First-principles data

[DFT-r2SCAN] Zr4Co2N in Fd-3m: ΔEf = -0.72 eV per atom
[DFT-r2SCAN] Ba6ThO8 in Fm-3m: ΔEf = -3.02 eV per atom
[DFT-r2SCAN] Mg3SeS2 in Cc: ΔEf = -1.59 eV per atom
[DFT-r2SCAN] Ti3Se in Cmcm: ΔEf = -0.70 eV per atom